Calculated properties

1. tetragonal KNaCu2C4 in P4/mmm: HSE computed electronic band gap 2.60 eV
2. rhombohedral BaPtGe2 in R-3m: TM computed electronic band gap 0.00 eV
3. monoclinic SnGeSSe in P2_1/m: WC computed electronic band gap 0.75 eV
4. monoclinic Y6ScAlN8 in P2/m: SCAN computed electronic band gap 0.61 eV
5. PuGa in P4/mmm: HSE (remark: not the ground state) computed electronic band gap 0.00 eV
6. orthorhombic MnSi6 in Cmcm, keeping the MnAl6 lattice: optB86b-vdW computed electronic band gap 0.00 eV
7. RbIBr6 in R-3m, on the lattice of RbICl6: r²SCAN computed electronic band gap 0.64 eV
8. tetragonal FePt2Ni in P4/mmm, -1.5% (001) biaxial strain: HSE computed electronic band gap 0.00 eV
9. tetragonal Al4As3Sb in P-4m2: HSE computed electronic band gap 1.67 eV
10. InGa2AlP4 in I-4: HSE computed electronic band gap 2.36 eV
11. CdI2-type NiO2: HISS computed electronic band gap 2.99 eV
12. cubic Fe in Fm-3m, +1.5% [111] uniaxial strain, lateral dimensions fixed: PBEsol+DMFT computed electronic band gap 0.00 eV; vs measured: unstrained Fe (Im-3m): band gap 0 eV (a metal, no gap)